DFT results

crystal & space group & method & result \\
\hline
Cs$_2$Zn$_3$S$_4$ & Ibam & r2SCAN+rVV10 & Bader volume averaged over Cs sites 34.1 Å³; Bader volume averaged over Zn sites 13.2 Å³; Bader volume averaged over S sites 29.5 Å³ \\
Ca$_6$RhGa$_2$ & P$\bar{6}$2m & DFT (r2SCAN) & reflection dip wavelength λ$_{dip}$ 390 nm; reflectivity at the dip 38 % \\